aqueous conversion of [In(C2H3N3)(OH)(H2O)4]²⁺ (octahedral, singlet, ligand bound by 1 ring N, protonated at ring N) to [In(C2H3N3)(OH)(H2O)5]²⁺ (pentagonal bipyramidal, singlet, ligand bound by 1 ring N, protonated at ring N), balanced by liquid water; ligand, in any protonation state: 1,2,4-triazole / r2SCAN-D4/SMD//B3LYP-D4 with no outer waters (remark: not checked against measurements) / standard Gibbs energy difference (products − reactants) at 25 °C: 5.7 kJ mol⁻¹
aqueous conversion of [Ti(C6H4O2)2(H2O)2] (distorted octahedral, singlet, ligand bound by 4 phenolic O) to [Ti(C6H4O2)(C6H5O2)(OH)(H2O)] (octahedral, singlet, ligand bound by 3 phenolic O and 1 phenolic OH, protonated at coordinated phenolic O), balanced by liquid water; ligand, in any protonation state: catecholate / ωB97M-V/SMD//B3LYP-D4 with no outer waters (remark: not checked against measurements) / standard Gibbs energy difference (products − reactants) at 25 °C: -3.9 kJ mol⁻¹
aqueous conversion of [AsO2(HO2)2(OH)]²⁻ (trigonal bipyramidal, singlet, ligand bound by 2 O, protonated at O ×2) to [AsO(HO2)2(OH)3]²⁻ (octahedral, singlet, ligand bound by 2 O, protonated at O ×2), balanced by liquid water; ligand, in any protonation state: peroxide / LC-ωPBE-D3(BJ)/SMD//B3LYP-D4 with no outer waters (remark: not checked against measurements) / standard Gibbs energy difference (products − reactants) at 25 °C: 24.5 kJ mol⁻¹
aqueous conversion of [Cd(C6H5O7)(H2O)5]⁻ (capped trigonal prismatic, singlet, ligand bound by 1 alcohol OH and 1 carboxyl O, protonated at coordinated alcohol O) to [Cd(C6H5O7)(H2O)3]⁻ (octahedral, singlet, ligand bound by 1 alcohol OH and 2 carboxyl O, protonated at coordinated alcohol O), balanced by liquid water; ligand, in any protonation state: citrate / r2SCAN-D4/SMD//B3LYP-D4 with no outer waters (remark: not checked against measurements) / standard Gibbs energy difference (products − reactants) at 25 °C: -4.3 kJ mol⁻¹